Cu2Fe in Fmmm, on the lattice of FeIr2 / DFT (PBEsol) / mean distance to the nearest neighbour 2.613 Å / mean distance from the Cu site to its 12 nearest neighbours 2.646 Å